Compound, Space group, Case, Theory, Remark, Result
Rh2Si-terminated MnP-type RhSi(101) / 7.7 Cl atoms per nm² / Rh2Si-terminated MnP-type RhSi(101) junction, -, "written from bottom to top, close-packed rows parallel, upper lead a twin of the lower", r2SCAN + Landauer transport, "this method missed its lab check on sharp joins of pure metals; an idealized interface; sensitive to the cell, as the crystal has few channels", specific resistance 13.5 fΩ m²; mean electron reflectance 71.0 %; Landauer conductance per unit area 0.05276 ×10¹⁵ S/m²
amorphous In-Ga-Zn oxide (In:Ga:Zn = 1:1:2), -, "In atom (bonded to 6 O; 2.85 Å from the defect) at interstitial H (charge -1; as a hydroxyl; nearest metals Zn at 2.6 Å, Zn at 2.6 Å, Ga at 2.6 Å, Ga at 2.6 Å and In at 2.9 Å)", LAK on r2SCAN geometries, "such values missed their lab check, which had only other elements; a learned potential made the glass; metals trap two of the electrons, and in HSE06 such forms are almost never as stable as charge +1; includes a lasting rearrangement of the glass; the sign means little, as η is near 1", ¹¹⁵In C_Q 160 MHz
β-ZrF4(-111), -, "ligand transfer F* + SiHCl(CH3)2 → Cl* + SiHF(CH3)2, which hands Cl to a top Zr atom (originally bonded to 6 F), 1.80 nm² cell", rev-vdW-DF2//r2SCAN+rVV10, not checked against measurements, "pre-reaction adsorption energy, negative for a bound state -0.51 eV; reaction energy from the separated reactants to the separated products -0.07 eV; final-state energy before desorption, relative to the separated reactants -0.34 eV; product desorption energy 0.27 eV"
"TiO2 (rutile, 12 f.u.) with Sc-for-Ti substitution (×3) and interstitial Sc (×1)", -, "lowest-energy configuration found, relaxed to zero stress, space group P1, parent rutile axes with a ≤ b", r2SCAN+rVV10, not checked against measurements; the rutile cell can't hold a distortion that may lower it; undoped rutile TiO2 comes out much too soft; includes local shifts around the defects, average polar displacement of Ti along a 0.011 Å; polar displacement parallel to b averaged over titanium sites 0.042 Å; average c-axis polar displacement of titanium atoms 0.030 Å; ionic polarization calculated from formal charges 8.5 μC/cm²
second intermediate in the aqueous cleavage of the Si-Si bond of Si(OH)3-SiH2OH (a cluster model of silicon) by HF2⁻, -, "3 further explicit waters, etchant at 1 mol/L, associative path; at this point: with the bond broken and a new group on the center", ωB97M-V/SMD//B3LYP-D4, -, IAO atomic charge at the Si centre 1.98 e; IAO-derived partial atomic charge on the Si being displaced 0.18 e; Wiberg bond order (WBO) of the new silicon–fluorine bond 0.61
reaction Ti(N(CH3)2)3(Cp)* → Ti(cyclo[CCHCHCHCH])(N(CH3)2)3* + H* on Al-terminated γ-TiAl(110), -, -, harmonic transition-state theory on optB88-vdW//rev-vdW-DF2, the same calculation in rev-vdW-DF2 missed its lab check on barriers, "200 °C forward rate constant, log10(k/s⁻¹) 1.4; 300 °C forward rate constant, log10(k/s⁻¹) 3.4; 400 °C forward rate constant, log10(k/s⁻¹) 4.7; log10(k_rev/s⁻¹) at 300 °C, per site at unit coverages -1.7; base-10 logarithm of the reactive sticking coefficient at 300 °C -7.3"
"H⁻ formation from gaseous PHCl2 by electron-induced ion-pair dissociation, leaving PCl2⁺", -, -, r2SCAN-D4//ωB97X-D3(BJ), not checked against measurements, thermochemical threshold Eth(0 K) 10.90 eV
"amorphous mixed oxide of indium, gallium and zinc in the atomic proportions 2:1:1", -, "O atom (neighbours Zn at 2.05 Å (which has 4 O), Ga at 2.08 Å (4 O), In at 2.16 Å (6 O), In at 2.19 Å (6 O); 3.81 Å from the defect) at interstitial H (charge -1; as H on metal; nearest metals Ga at 1.8 Å, In at 2.1 Å, Zn at 2.6 Å, Zn at 2.7 Å and In at 3.0 Å)", LAK ΔSCF on r2SCAN geometries, "not checked against measurements; a learned potential made the glass; usually not the lowest form at this charge; without the cell's charged background, about 0.2 eV higher per unit of positive charge", oxygen 1s core-level binding energy minus its mean value in the film without defects -0.27 eV
HCl-adsorbed aminated monoclinic HfO2(001) (5.7 HCl/nm² on a surface with 3.8 bridging NH2/nm² and 3.8 bridging OH/nm²), -, "removal of one surface atom as HfCl4(g), lateral cell area of 1.05 nm²", RPBE//r2SCAN+rVV10, "not checked against measurements; a rebuilt layer, which a real surface needn't reach; an upper bound; the starting surface has a lower form", "removal energy of the most easily removed site found, with surface species providing any ligands 0.75 eV"
"aqueous conversion of [Cd(C4H4O6)(H2O)5] (capped trigonal prismatic, singlet, ligand bound by 1 alcohol OH and 1 carboxyl O, protonated at alcohol O and coordinated alcohol O) to [Cd(C4H4O6)(H2O)4] (capped octahedral, singlet, ligand bound by 2 alcohol OH and 1 carboxyl O, protonated at coordinated alcohol O ×2)", -, "balanced by liquid water; ligand, in any protonation state: L-tartrate", r2SCAN-D4/SMD//B3LYP-D4 with no outer waters, not checked against measurements, standard free energy change ΔG° at 25 °C -2.8 kJ/mol
PdHg, P213, r2SCAN-relaxed structure, HSE06 + Boltzmann transport with a constant mean free path, the same calculation in r2SCAN missed its lab check, "normal Hall coefficient at 295 K (low field, negative for n-type conduction) -0.985 ×10⁻¹⁰ m³/C"
"double-layer WSSe with AbA BcB stacking order and Se-terminated outer surfaces (planes Se, W, S, S, W, Se)", -, "stacking read from the bottom up, capitals denote anions, perpendicular displacement field D/ε0, positive from bottom to top, ions clamped, steps taken as upper minus lower vacuum with the bare field's potential drop subtracted", rev-vdW-DF2, not checked against measurements, potential step at an applied field of -2 V/nm -2249.1 mV; potential step at an applied field of -1 V/nm -1160.8 mV; potential step at an applied field of -0.4 V/nm -508.1 mV; potential step at an applied field of 0 V/nm -72.9 mV; potential step at an applied field of 0.4 V/nm 362.2 mV; potential step at an applied field of 1 V/nm 1014.9 mV
AlAs, F-43m, "slip by 1/6[11-2] on (111), in the glide set, with 10×10²⁰ free holes per cm³", LDA on r2SCAN geometries, not checked against measurements, "γ_usf with in-plane atomic positions held fixed and relaxation along the plane normal 1025 mJ/m²; γ-surface energy at the full slip vector, atoms relaxed only perpendicular to the slip plane 16.2 mJ/m²"
yttrium-doped wurtzite Al0.67Sc0.33N (8.33% of cation sites), -, "(0001) layer biaxially strained by +3%, one Al28Sc16Y4N48 quasirandom cell, no configurational averaging", PBEsol, not checked against measurements, "ε11^S (static, ⊥ c) 11.12; ε33^S (static) 20.51"
barium metatitanate (BaTiO3), P4mm, "tetragonal perovskite structure, in tension along [001], other stresses relaxed", PBEsol, "the same calculation in r2SCAN missed its lab check; in r2SCAN the structure is unstable, or nearly so, even before it's strained; another distortion may set in much earlier; the functionals may not fail in the same way; earlier instabilities weren't tested", ideal tensile strength σ_ideal at the first Cauchy stress maximum 4.02 GPa
"ScBr adsorbed on (111)-oriented, Al/Sc-terminated Al3Sc after prior adsorption of 12.1 N atoms per nm²", -, simulation cell of 1.16 nm² in the surface plane, rev-vdW-DF2, "this method missed its lab check on clean surfaces; the surface itself rearranges; the layer rearranges into a higher form than its reference, and a lower one may exist; the layer has a lower arrangement that the search missed; may include a further rebuilding of the surface", "formation energy, ΔE_form, using solid Sc, HBr gas and H2 gas as references -4.87 eV; E_ads − E_ads(clean surface), positive if weaker -2.51 eV"
polar orthorhombic (space group No. 29) HfO2 co-substituted with Y (3.12% of cation sites) and Gd (3.12% of cation sites) plus compensating O-site vacancies (1.56% of O sites), -, "fully relaxed, single Hf30YGdO63 SQS", LDA, not checked against measurements, cell parameter a 5.197 Å; b-axis lattice parameter 4.993 Å; lattice constant c 5.027 Å
"amorphous mixed oxide of indium, gallium and zinc in the atomic proportions 2:1:3", -, "O atom (bonded to 1 In, 1 Ga and 2 Zn at 1.85 to 2.22 Å), quenched structure 2, no defects", r2SCAN, such values missed their lab check; a learned potential made the glass, ¹⁷O NMR quadrupolar coupling parameter C_Q 2.24 MHz; quadrupolar asymmetry 0.65
otherwise saturated H/Si(001)-(2×1) surface, -, "reaction GeH3C4H9(g) → GeH2C4H9* + H* (dissociative adsorption) at the two atoms of one dimer (bare Si and bare Si), periodic cell with a 2.36 nm² cross section", r2SCAN+rVV10, "its k-points omit Γ, so the gap may be too wide", slab HOMO energy vs. vacuum before reaction -5.15 eV; slab ε_LUMO referenced to the vacuum level (before reaction) -3.98 eV
isolated neutral Ta–Au diatomic system, -, "lowest electronic state found, relative to the separated-atom limit", scalar-relativistic ωB97M-V, "not checked against measurements; lacks spin-orbit coupling, which matters here", two-body interaction energy at 1.8 Å separation 6.176 eV; two-body interaction energy at 2 Å separation 1.022 eV; two-body interaction energy at 2.2 Å separation -1.063 eV
the reaction CHCCHC* + O* → CCHCC* + OH* on Co(0001), -, -, harmonic transition-state theory on r2SCAN+rVV10//rev-vdW-DF2, the same calculation in rev-vdW-DF2 missed its lab check on barriers; its magnetic state may differ from rev-vdW-DF2's, "log₁₀(k1/s⁻¹), forward step, per site with θ = 1 for each adsorbed reactant, T = 200 °C -1.2; log₁₀(k1/s⁻¹), forward step, per site with θ = 1 for each adsorbed reactant, T = 300 °C 1.4; log₁₀(k1/s⁻¹), forward step, per site with θ = 1 for each adsorbed reactant, T = 400 °C 3.2; log10(k_rev/s⁻¹) at 300 °C, per site at unit coverages 4.1"
gaseous Ga(PH3), -, name: (phosphine)gallium, binary-encounter-Bethe (BEB) theory on Hartree-Fock orbitals with an ωB97M-V threshold, not checked against measurements, Maxwellian electron-impact ionization rate coefficient at Te = 2 eV 2.8e-15 m³/s; Maxwellian electron-impact ionization rate coefficient at Te = 3 eV 1e-14 m³/s; Maxwellian electron-impact ionization rate coefficient at Te = 5 eV 3.3e-14 m³/s; Maxwellian electron-impact ionization rate coefficient at Te = 10 eV 1e-13 m³/s
amorphous SiO2 with 4.1×10¹⁴ OH/cm², -, "reaction O-H* + Ru(EtCp)(dmpd) → O-Ru(EtCp)* + Hdmpd (Ru(EtCp)(dmpd) = (2,4-dimethylpentadienyl)(ethylcyclopentadienyl)ruthenium) at a full inhibitor layer of (dimethylamino)trimethylsilane (bound by SiMe3(NMe2) + H* → SiC3H9* + C2H7N; 2.8 per nm²), lateral cell area: 1.45 nm²", rev-vdW-DF2//r2SCAN+rVV10, "not checked against measurements; from a constrained structure, not a true saddle; one patch of a glass that a learned potential made; the slab has a lower form", "ETS − E(separated reactants) 2.35 eV; activation barrier relative to the adsorbed state 2.82 eV; transition-state destabilization by the inhibitor (positive if raised), inhibited minus uninhibited surface at their respective best sites 2.85 eV"
h-boron nitride, P63/mmc, "hydrogen interstitial defect adjacent to a vacancy on the nitrogen sublattice (H_i–V_N), at the measured lattice, charge -1, spin 1/2, about Cs symmetry, nucleus: B with 3 N at 1.42 to 1.46 Å, 2.62 Å from the atom with the most spin, mean of 2 alike", HSE06, in a test radical the isotropic part was over 25% off the all-electron value, ¹¹B Fermi contact term A_iso 1.50 MHz; b(¹¹B) (A∥ = a + 2b) 1.13 MHz
LuOs2Si2, I4/mmm, r2SCAN-relaxed structure, LAK, -, vF (Fermi-surface average) 5.32 ×10⁵ m/s
CH3OH(ads) → CH3O(ads) + H(ads) on Rh(111) at a CH2CHCH2 precoverage of 3.0 nm⁻², -, simulation cell of 1.01 nm² in the surface plane, rev-vdW-DF2, this method missed its lab check on clean surfaces' barriers, "transition-state energy relative to the adsorbed reactant 0.64 eV; Ea,rev (from separately adsorbed products) 0.81 eV"
(010)-oriented monoclinic HfO2 between two (001)-oriented TiN electrodes, -, Ti atom (bonded to 6 N at 1.90 to 2.33 Å; bonded to the added N; in the electrode's outer plane) at N on O's site (2.1 Å into the monoclinic HfO2(010) from the electrode's outer plane) in a stack, r2SCAN ΔSCF, "atoms' shifts narrowly missed their lab check; one small model of the interface; the stack has a lower, rebuilt form; includes a wider rearrangement of the stack; atoms move off their sites", "Ti 2p3/2 binding energy relative to the Fermi level, calibrated to one measured line 455.62 eV; Ti 2p binding energy shift with respect to the average peak position within the electrode without the defect 0.53 eV"
carborundum (SiC), P63mc, "boron substituting for carbon at a (0001) quadruple Shockley-type stacking fault, (4,4) in Zhdanov notation,, 4H polytype, Zhdanov stacking sequence running towards the silicon face, in the -1 charge state", HSE06 on r2SCAN geometries (VASP), not checked against measurements; uncertain by about 0.01 eV from the potential step across the fault, energy change on moving the guest from a bulk cubic site on its lower-energy side of the polar fault to the site nearest the fault plane (negative if bound) 0.199 eV; energy change on moving the guest from a bulk cubic site on its lower-energy side of the polar fault to the lowest-energy site near the fault (negative if bound) 0.131 eV
gas-phase reaction CuBr2 → CuBr + Br, -, -, a collision-limit estimate on ωB97M-V//PBE0-D3(BJ), not checked against measurements, "maximum possible log10 k∞ at 200 °C, k∞ in s⁻¹ -4.6; maximum possible log10 k∞ at 300 °C, k∞ in s⁻¹ -1.0; maximum possible log10 k∞ at 400 °C, k∞ in s⁻¹ 1.6"
gas-phase reaction AlCl2(OtBu) → AlCl2(OH) + Me2C=CH2, -, -, transition-state theory on PBE0-D3(BJ), not checked against measurements, log10(k∞/s⁻¹) at 200 °C -11.4; log10(k∞/s⁻¹) at 300 °C -7.0; log10(k∞/s⁻¹) at 400 °C -3.8
dissociative ionization of gaseous SnBrI into SnI + Br⁺ + 2 e⁻ by electron impact, -, -, CCSD(T)//ωB97X-D3(BJ), not checked against measurements, thermochemical threshold Eth(0 K) 14.91 eV
wurtzite GaN, -, (0001) film at -2% biaxial strain, LDA, not checked against measurements, stiffened longitudinal acoustic velocity along c 8.42 km s⁻¹